HISS gives a (10-10)-oriented AgAl4Ge2La surface (R-3m) (4.9-Å-thick slab) a density of states within about 0.2 eV of the Fermi level of 0.477 states/eV per atom. r²SCAN-L gives Pd substituting for Co in VCo3 (Pm-3m) (1 in 24) (remark: doubtful: it includes the strain energy of another functional's geometry) a substitution energy of 0.48 eV. r2SCAN gives the C_N defect (site 2 of 4) in Al5Ga2N7 (Imm2) (dopant: C, 2.86%) a net spin moment of the cell of 1 μB and a largest spin moment on one atom of 0.439 μB. PBEsol gives the (100) surface of HfSnGe2O8 (Cmmm) (9.7 Å film) an ionization energy of 7.77 eV. HSE06 gives the P_Se defect (site 1 of 2) in cadmium(II) selenide (Pmmn) (1 out of 12) a calculated widest gap near the Fermi level of 1.370 eV and a calculated gap between filled and empty levels of 0.000 eV. In the lab, undoped CdSe (P63mc) shows a band gap of 1.74 eV (300 K). PBEsol gives a (010)-oriented As4In2Sr3 surface (C2/m) (8.7-Å-thick slab) a surface energy of 0.74 J/m². HSE06 gives a sheet of F12MnTa2 (P-1) (1L) an electron affinity of 3.51 eV. HISS+SOC gives BeMgTe3Zn (P3m1) an electron effective mass of 0.39 electron masses. r²SCAN+D4 gives the (010) surface of Ga3P2As (Cc) (11.7 Å film) a calculated smallest direct gap of 1.885 eV. r2SCAN predicts that a (110)-oriented CaPdY2 surface (P4/mmm) (5.0-Å-thick slab) has a surface energy of 0.78 J/m². HSE06+D3(BJ) gives Zr2Ta2Se7S (P3m1) (far pair) (remark: doubtful: it includes the strain energy of another functional's geometry) an interaction energy of the pair (negative for attraction) of -0.154 eV. r2SCAN gives B2 RhGa (Pm-3m) a lattice constant a of 3.005 Å. As measured, RhGa (Pm-3m) has a = 3.01 Å (CsCl type). MACE-MPA-0 (machine-learned potential) predicts that BeHg3Te4 (I-42m) has an elastic constant C44 of 21.78 GPa, a Poisson's ratio (Hill average) of 0.321, a longitudinal speed of sound in a polycrystal of 2.846 km/s, a transverse speed of sound in a polycrystal of 1.462 km/s and an elastic Debye temperature of 151.9 K. HSE06 predicts that a (11-20)-oriented CGeSi6 surface (R3m) (3.7-Å-thick slab) (remark: doubtful: it includes the strain energy of another functional's geometry) has a surface energy of 0.96 J/m². PBEsol predicts that Cs3InBr4 (I4/mmm) has an electron effective mass of 0.62 electron masses. GAM gives CuIn5 (I4/mcm) a density of states within about 0.4 eV of the Fermi level of 0.371 states/eV per atom. MACE-MPA-0 (machine-learned potential) gives C3O2Zr6 (C2/m) a shear modulus (Hill average) of 99.93 GPa, a Young's modulus (Hill average) of 253.2 GPa, a Poisson's ratio (Hill average) of 0.267, a longitudinal speed of sound in a polycrystal of 6.860 km/s, a transverse speed of sound in a polycrystal of 3.870 km/s and an elastic Debye temperature of 532.8 K. PET-OMat-S (machine-learned potential) gives the V_Ga^{×} defect (site 2 of 2) in AlGaN2 (P3m1) (relative to the pure elements, supercell of 32 atoms) a formation energy of 6.86 eV. HSE12s+SOC predicts that HfS4Sr2 (Pbam) has a calculated band gap of 2.46 eV. HSE06 gives C substituting for O in La6Sn2NO (Fm-3m) (1 in 4) a substitution energy of 5.32 eV. r2SCAN predicts that a (010)-oriented Cd3HgSeTe3 surface (Cm) (11.3-Å-thick slab) has a calculated smallest direct gap of 1.274 eV. BLYP predicts that a (001)-oriented CoPd2 surface (Immm) (16.2-Å-thick slab) has a magnetic moment of 0.88 μB per atom. SevenNet-0+D3(BJ) (machine-learned potential) gives the Na_K defect in potassium tetrafluoridobromate(III) (I4/mcm) (1 out of 4) a substitution energy of 0.56 eV. r2SCAN gives the Sb_Si defect in BiSc5Si2 (Fmmm) (1 out of 8) a density of states within about 0.4 eV of the Fermi level of 1.050 states/eV per atom.